Calculated properties

alpha-Al₂O₃, Ba-for-Al substitution, orientationally averaged, 1×10²⁰ cm⁻³ defects in the -1 charge state, Ba displaced from the lattice site on relaxation, without phonon–carrier scattering / r2SCAN + T-matrix and Boltzmann transport (remark: this method missed its lab check on dopants that give free carriers; the defect's scattering is probably a little low) / κL at 200 K 40.0 W/mK / κL at 400 K 19.7 W/mK / κL at 600 K 13.9 W/mK
wurtzite GaN [P63mc], Mn on Ga's site, charge -1, 5 unpaired electrons, no free-carrier scattering, 1e20 defects/cm³, averaged over directions / r2SCAN + T-matrix and Boltzmann transport (remark: this method missed its lab check on dopants that give free carriers; the defect's scattering is probably a little low; leaves out scattering by the defect's spin or reorientation) / κL at 200 K 262 W/mK / κL at 400 K 128 W/mK / κL at 600 K 86.3 W/mK
4H-SiC [P6₃mc], vanadium-for-Si substitution, 4H structure, k site of the Si sublattice, defect charge -1, 2 unpaired spins, 1E20 defects/cm3, scattering by free electrons and holes omitted, mean over crystal directions / PBEsol (partly with r2SCAN force constants) + T-matrix and Boltzmann transport (remark: the same calculation in r2SCAN missed its lab check on dopants that give free carriers; the defect's scattering is probably a little low; leaves out scattering by the defect's spin or reorientation; from a small supercell, whose images affect the defect strongly; sensitive to a small gap between the defect's levels) / κL at 200 K 343 W/mK / κL at 400 K 142 W/mK / κL at 600 K 95.2 W/mK
β-Ga₂O₃, Ti-for-Ga substitution, octahedrally coordinated Ga site, q = +1, defect density 1e20 cm⁻³, without phonon-carrier scattering, orientation-averaged / r2SCAN + T-matrix and Boltzmann transport (remark: this method missed its lab check on dopants that give free carriers; the defect's scattering is probably a little low; the change in the bonds probably reaches beyond the atoms calculated) / κL at 200 K 29.6 W/mK / κL at 400 K 13.0 W/mK / κL at 600 K 8.41 W/mK
zinc-blende Ge₀.₅Si₀.₅ [F4̄3m], Cu-for-Ge substitution, ordered host, 1×10²⁰ defects per cm³ in charge state -1, excluding free-carrier scattering / r2SCAN + T-matrix and Boltzmann transport (remark: this method missed its lab check on dopants that give free carriers; rough, as its electronic state depends on the k-points; the real, disordered material conducts heat much less well; sensitive to a small gap between the defect's levels) / κL at 200 K 37.7 W/mK / κL at 400 K 25.2 W/mK / κL at 600 K 20.0 W/mK
cubic diamond (C), Ag substitutional, charge state 0, 3 unpaired spins, defect concentration 1e20 cm⁻³ / PBEsol (partly with r2SCAN force constants) + T-matrix and Boltzmann transport (remark: the same calculation in r2SCAN missed its lab check; leaves out scattering by the defect's spin or reorientation; from a small supercell, whose images affect the defect strongly) / κL at 200 K 680 W/mK / κL at 400 K 475 W/mK / κL at 600 K 417 W/mK
zinc-blende AlP [F-43m], Mg on Al's site, charge -1, no free-carrier scattering, 1e20 defects/cm³ / PBEsol (partly with r2SCAN force constants) + T-matrix and Boltzmann transport (remark: the same calculation in r2SCAN missed its lab check on dopants that give free carriers; the defect's scattering is probably a little low) / κL at 200 K 96.9 W/mK / κL at 400 K 45.3 W/mK / κL at 600 K 29.4 W/mK
zinc-blende InAs [F4̄3m], C-for-In substitution, N_defect = 1e20 cm^-3, charge state +1, free-carrier scattering omitted / r2SCAN + T-matrix and Boltzmann transport (remark: this method missed its lab check on dopants that give free carriers; the defect's scattering is probably a little low; the host's gap nearly or wholly closes in this functional) / κL at 200 K 20.7 W/mK / κL at 400 K 11.3 W/mK / κL at 600 K 7.60 W/mK
β-Si₃N₄, B-for-N substitution, N(2c) site on the threefold axis, neutral, off-center B, defect concentration 1 × 10²⁰ cm⁻³, directionally averaged / HSE06 (partly with r2SCAN force constants) + T-matrix and Boltzmann transport (remark: the same calculation in r2SCAN missed its lab check; this method makes the pure crystal's conductivity far too high) / κL at 200 K 211 W/mK / κL at 400 K 98.3 W/mK / κL at 600 K 64.8 W/mK
c-Si, Te substitutional, N_defect = 1e20 cm^-3, charge state +2, free-carrier scattering omitted / PBEsol (partly with r2SCAN force constants) + T-matrix and Boltzmann transport (remark: the same calculation in r2SCAN missed its lab check on dopants that give free carriers) / κL at 200 K 82.8 W/mK / κL at 400 K 46.8 W/mK / κL at 600 K 33.1 W/mK
diamond-cubic Ge [Fd-3m], Ru on Ge's site, neutral, 1e20 defects/cm³ / r2SCAN + T-matrix and Boltzmann transport (remark: this method missed its lab check) / κL at 200 K 72.7 W/mK / κL at 400 K 37.1 W/mK / κL at 600 K 24.8 W/mK
zinc-blende GaAs, gallium vacancies, N_defect = 1e20 cm^-3, charge state -3, free-carrier scattering omitted / HSE06 (partly with r2SCAN force constants) + T-matrix and Boltzmann transport (remark: the same calculation in r2SCAN missed its lab check on dopants that give free carriers; the defect's scattering is probably a little low; the change in the bonds probably reaches beyond the atoms calculated; from a small supercell, whose images affect the defect strongly; a lower structure may have been missed; this charge state may not be the stable one) / κL at 200 K 25.5 W/mK / κL at 400 K 15.9 W/mK / κL at 600 K 11.8 W/mK
zinc-blende AlAs [F-43m], interstitial Mg, charge +2, no free-carrier scattering, 1e20 defects/cm³ / r2SCAN + T-matrix and Boltzmann transport (remark: this method missed its lab check on dopants that give free carriers; the defect's scattering is probably a little low) / κL at 200 K 75.4 W/mK / κL at 400 K 40.4 W/mK / κL at 600 K 27.8 W/mK
ZnInGaO4 [R3m], Si on Zn's site, ordered model, charge +2, no free-carrier scattering, 1e20 defects/cm³, averaged over directions / HSE06 (partly with r2SCAN force constants) + T-matrix and Boltzmann transport (remark: the same calculation in r2SCAN missed its lab check on dopants that give free carriers; the defect's scattering is probably a little low; the real, disordered material conducts heat much less well) / κL at 200 K 26.8 W/mK / κL at 400 K 13.2 W/mK / κL at 600 K 8.97 W/mK
MgO [Fm3̄m], Ce-for-Mg substitution, N_defect = 1e20 cm^-3, charge state +2, free-carrier scattering omitted / PBEsol (partly with r2SCAN force constants) + T-matrix and Boltzmann transport (remark: the same calculation in r2SCAN missed its lab check on dopants that give free carriers; the defect's scattering is probably a little low) / κL at 200 K 47.0 W/mK / κL at 400 K 27.4 W/mK / κL at 600 K 18.9 W/mK
zinc-blende InP [F-43m], As on P's site, neutral, 1e20 defects/cm³ / PBEsol (partly with r2SCAN force constants) + T-matrix and Boltzmann transport (remark: the same calculation in r2SCAN missed its lab check) / κL at 200 K 52.6 W/mK / κL at 400 K 25.1 W/mK / κL at 600 K 15.3 W/mK